Computed values

Sn2SeO5 (space group P-421c), on the lattice of Sn2SO5 by DFT-LDA → theoretical smallest direct gap 2.655 eV
Hf₃S₅Se (space group R3, no. 146) by rMS-RPBEl → orientationally averaged effective hole mass (harmonic average) 0.778 m0
Fe₃Al₂ (space group Fdd2, no. 43), ε_biax = -2.4% in the (010) plane by OFR2 → spin polarization around the Fermi energy -30.15 %, largest atomic spin magnetic moment 2.143 μ_B
Sc₄ZrFe₅ (space group P4/mmm, no. 123), at a pressure of 6 GPa by DFT (PBEsol) → C33 248.1 GPa, C44 49.72 GPa, largest atomic spin magnetic moment 0.891 μ_B, Poisson's ratio ν_H in the Hill approximation 0.325, speed of sound (longitudinal, polycrystalline) 5.973 km s⁻¹, transverse sound velocity v_t of the polycrystalline aggregate 3.038 km s⁻¹
Pd₈Cu (space group I4/mmm, no. 139) by DFT (PBEsol) → theoretical energy gap 0.00 eV
V₄Mo₃Co (space group P4/mmm, no. 123) by DFT-LDA → magnetic moment 0.00 Bohr magnetons per atom
Sr₂GeO₂Te₂ (space group C2/m, no. 12), at a pressure of 1.5 GPa by hybrid DFT (HSE06) → V/N 22.5 Å³ per atom
Mg8SSe7 (space group P3m1) by DFT (PBEsol) → electron effective mass 0.20 m0
Zr₂Co₂Li (space group Immm, no. 71), -2% [010] uniaxial strain by MS2 → total energy per atom referenced to zero strain 2.757 meV/atom, uniaxial stress σ (positive in tension) -2.711 GPa
Mn₂GeSe₄ (space group I4̄2m, no. 121), uniaxial [001] strain of -2.4%, laterally clamped by DFT (r2SCAN) (remark: doubtful: it relaxed to a cell whose proportions differ from the given one's by over 8%) → magnetic moment 0.00 Bohr magnetons per atom
Rb₂Sn₃Te₅ (space group C2/m, no. 12) by hybrid DFT (HSE06) → theoretical smallest direct gap 0.607 eV, orientationally averaged effective hole mass (harmonic average) 0.622 m0
C₆H₈I₄Hg₂N₂ (space group P1̄, no. 2), at a pressure of 2 GPa by r²SCAN+D4 → theoretical energy gap 2.08 eV
K₂Na₃Br₅ (space group C2/m, no. 12) by DFT (PBEsol) → formation energy from the elements -1.72 eV per atom
Cs2KInF6 (space group Fm-3m), on the lattice of Cs2KNiF6 by hybrid DFT (HSE06) → theoretical energy gap 8.23 eV
Ga₂GeN (space group P6₃/mmc, no. 194), at a pressure of 12 GPa by rSCAN → electronic DOS in a window of about ±0.2 eV centered on the Fermi energy 0.276 states/eV per atom
Pd₂Co₃In₃ (space group P6̄2m, no. 189), in the Pd₂Au₃In₃ lattice by DFT (PBEsol) (remark: doubtful) → electronic DOS in a window of about ±0.2 eV centered on the Fermi energy 1.063 states/eV per atom